Calculated properties

We ran DFT (r2SCAN) on CsLiH2 [P4/mmm] and found that its ρ is 2.90 g cm⁻³ and its cohesive energy E_c is 1.92 eV per atom.
We ran PET-MAD corrected by r2SCAN, by classical dynamics on Ca2LaSbO6 [P21/c] (remark: an upper limit) and found that its log₁₀ D_tr of O (or upper bound) at 1200 K for a vacancy fraction of 2% on its sublattice (classical MD, DFT-corrected potential) is -6.15 cm²/s and its log O-ion conductivity (or upper bound) at 1200 K with 2% O vacancies is -1.26 log₁₀ of S/cm.
When cubic lead magnesium tungstate is calculated with r2SCAN+rVV10, the m_h* along the heaviest direction is 0.52 mₑ, the vertical energy spacing from the valence band edge to the next band below is 0.26 eV, the minimum CB to CB+1 separation ΔE_min around the CBM is 0.00 eV and the minimum energy spacing between the highest and second-highest valence bands near the band edge is 0.16 eV.
When RbNa2Bi [Fm-3m] is calculated with r2SCAN+rVV10, the net spin moment is 0.00 Bohr magnetons per atom.